Q: What does GGA-PBEsol give for NbRh3 in P63/mmc?
A: The elastic constant C33 is 541.9 GPa, the elastic constant C44 is 127.7 GPa, the Poisson's ratio (Hill) is 0.276, the aggregate compressional wave velocity VP is 6.401 km s⁻¹, the S-wave velocity of the polycrystalline material is 3.560 km s⁻¹ and the Debye temperature from elastic constants is 487.2 K.

Q: What does GGA-PBEsol give for Sc2InSbO6 in R3 (on the lattice of Sc2BiSbO6)?
A: The elastic constant C33 is 113.0 GPa, the elastic constant C44 is 39.17 GPa, the Poisson's ratio (Hill) is 0.222, the aggregate compressional wave velocity VP is 5.088 km s⁻¹, the S-wave velocity of the polycrystalline material is 3.042 km s⁻¹ and the Debye temperature from elastic constants is 418.9 K.

Q: What does GGA-PBEsol give for Y2NOCl in P3m1?
A: The elastic constant C33 is 108.5 GPa, the elastic constant C44 is 35.54 GPa, the Poisson's ratio (Hill) is 0.303, the aggregate compressional wave velocity VP is 5.385 km s⁻¹, the S-wave velocity of the polycrystalline material is 2.861 km s⁻¹ and the Debye temperature from elastic constants is 368.9 K.

Task: estimate the r²SCAN result for ordered Sn0.625Si0.375 in P-4m2.
Answer: elastic constant C33 88.12 GPa, elastic constant C44 39.57 GPa, Poisson's ratio (Hill) 0.262, empirically estimated Vickers hardness 4.851 GPa, aggregate compressional wave velocity VP 4.520 km s⁻¹ and S-wave velocity of the polycrystalline material 2.568 km s⁻¹